- W on In's site near the interface of amorphous Al2O3 on bixbyite In2O3(001), 0.9 Å into the bixbyite In2O3 from interface 1: HISS (remark: one site in one model; the same calculation in HSE06 missed its lab check) ε(+3/+2) above EV of bixbyite In2O3 2.81 eV